Simulation summary

r2SCAN+rVV10 predicts that CuGa2AsTe2 (space group I-4m2) (at a temperature of 600 K) has a lattice thermal conductivity κ_L of 6.1 W/mK, a monoisotopic lattice thermal conductivity of 6.2 W/mK, a lattice thermal conductivity including grain-boundary scattering (100 nm grains) of 3.6 W/mK, a lattice heat diffusivity of 3.8 mm²/s, a constant-volume volumetric heat capacity ρc_v of 1.61 MJ/(m³ K) and a specific-heat-weighted anharmonic phonon linewidth in percent of frequency of 2.0. r2SCAN+rVV10 predicts that K2TeS3 (space group P2_1/c) (at a temperature of 300 K) has a lattice thermal conductivity κ_L of 0.80 W/mK, a monoisotopic lattice thermal conductivity of 0.80 W/mK, a lattice thermal conductivity including grain-boundary scattering (100 nm grains) of 0.69 W/mK, a lattice heat diffusivity of 0.63 mm²/s, a constant-volume volumetric heat capacity ρc_v of 1.26 MJ/(m³ K) and a specific-heat-weighted anharmonic phonon linewidth in percent of frequency of 4.5.